| Crystal | Case | Method | Remark | E_ads of the molecule (negative = bound) [eV] |
|---|---|---|---|---|
| amorphous HfO2 slab terminated by 6.7 F per nm² | tricarbonyl(trimethylenemethane)ruthenium adsorbed on a full inhibitor layer of aniline (bound by aniline → aniline*; 3.3 per nm²), less one molecule per cell,, 1.19 nm² of surface per supercell | optB88-vdW//r2SCAN+rVV10 | not checked against measurements; one patch of a glass that a learned potential made; the slab has a lower form | -0.96 |